DFT results

HgScOSe (C2/m) by r²SCAN → CBM effective mass 1.03 m_e
LiAs3O8 (C2/m) by GGA-PBEsol → CBM effective mass 0.55 m_e